Compound; Case; Method; Remark; Result
oxygen vacancy with an added nitrogen atom near the interface of monoclinic HfO2(001) deposited on amorphous SiO2; distance from interface 1 into the amorphous SiO2: 0.6 Å; HSE06 hybrid DFT; "one site in one model; includes a wider rearrangement of the stack; its depth differs with its charge; not checked against measurements"; binding energy E_b referenced to an isolated N atom, positive for a bound state, with the defect charge unchanged at +2 1.50 eV
a regular As-As bond with added N near the interface of Al2O3 on As-terminated In0.5Ga0.5As(001); 1.2 Å into the In0.5Ga0.5As from interface 1, the upper As-terminated (001) face of In0.5Ga0.5As against Al2O3; HISS; "one site in one model; not checked against measurements"; N removal energy referenced to the free atom at E_F = E_v + E_g of In0.5Ga0.5As (positive if bound) 3.75 eV